First-principles data

AgCdCl6NaPb (#146) was studied in r²SCAN, where its V/N equals 26.3 Å^3/atom.
ordered Mg1.5Hg0.5MnS3 (#156) was studied in LDA+U (remark: not the ground state), where its largest local magnetic moment (spin contribution) equals 4.547 μ_B.
CsO2Tl (#166) was studied in LDA, where its calculated lowest direct bandgap equals 1.422 eV.
Within GFN1-xTB (tight binding), GaAl4As5 (I-4m2) is found to have a K0 of 65 GPa.
Within r²SCAN, Ca4Mg (I4/m) (remark: without LO-TO splitting) is found to have a highest-frequency Γ mode without LO–TO splitting of 184 cm-1.
Within HSE06, O6SrTeZn2 (#148) is found to have a formation enthalpy of -1.71 eV atom⁻¹.
Within r²SCAN, NiRhTi6 (#200) is found to have a mean density of states in a window of roughly ±0.2 eV centred on EF of 1.214 states/eV per atom.
Au4CuSi (#123) was studied in HSE06, where its formation enthalpy equals 0.10 eV atom⁻¹.
Au2C2N2OS (#6) (+3% biaxial strain in (001), no Poisson relaxation) was studied in LDA, where its calculated lowest direct bandgap equals 2.076 eV.
Within PET-OMAD-S (machine-learned potential), STe2Zn3 (#164) is found to have a polycrystalline shear modulus in the Voigt-Reuss-Hill approximation of 29.14 GPa, an E_VRH of 76.89 GPa, a second-order elastic constant C11 of 103.2 GPa, a second-order elastic constant C12 of 52.52 GPa, a second-order elastic constant C13 of 53.31 GPa and a second-order elastic constant C33 of 114.4 GPa.
Within PBEsol, AuCu3Li4 (#123) is found to have a lowest zone-centre optic mode frequency (negative when imaginary) of 74.68 cm-1.
Within HSE06, Al2As2Cs2S (#12) (at 4 GPa) is found to have an a of 12.92 Å, a cell length b of 3.965 Å, a lattice constant c of 8.555 Å, a ρ_calc of 4.472 g/cm^3, a mean distance to the closest neighbouring atom of 2.613 Å and a min. As–1NN distance of 2.459 Å.
Within HSE06, zinc monoselenide (ZnSe) (uniaxial strain ∥ [111]: -1.5%) is found to have a calculated E_gap of 2.39 eV. As measured, unstrained ZnSe (cubic, F-43m) has a band gap of 2.6 eV.
Within HSE06, Al7As3P2Sb2 (#160) is found to have a formation enthalpy of -0.51 eV atom⁻¹.
ordered Hg0.8Cd0.2Se0.2Te0.8 (#160) (strained +3.6% in shear between [11-20] and [0001]) was studied in GAM, where its lowest zone-centre optic mode frequency (negative when imaginary) equals 14.93 cm-1.
Within CHGNet 0.3.0 (machine-learned potential), B20 AlPt (#198) (+1.6% biaxial strain parallel to (111)) (remark: without LO-TO splitting) is found to have a highest-frequency Γ mode without LO–TO splitting of 291 cm-1.